DFT results

1. trigonal Mg3As2, start: r²SCAN, carriers: holes: G0W0@r2SCAN minimum directional hole effective mass (G₀W₀) 0.13 m_e, m_h* (G0W0, heaviest direction) 1.32 m_e, G0W0 hole density-of-states effective mass 0.56 m_e, assured hole density-of-states effective mass (G0W0) 0.56 m_e, hole complexity factor (G0W0) 2.3, assured p-type complexity factor calculated with G0W0 2.3